First-principles data

According to DFT-PBE, TaTiCN (space group P4/mmm) has a cell volume per atom of 10.5 Å³ per atom.
At the vdW-DF-cx level, SrSnZr2O6 (space group P4/mmm) shows a computed minimum vertical band gap of 2.892 eV.